[r²SCAN] ordered CdTe₀.₇₅Se₀.₂₅ (space group No. 215), inner-shell 3d electrons of Se atoms, reference: 2H-NbSe2, in space group 194: binding energy from the valence band top = 53.38 eV, binding energy shift = 0.28 eV, initial state part of the shift = -0.24 eV, screening part of the shift = 0.52 eV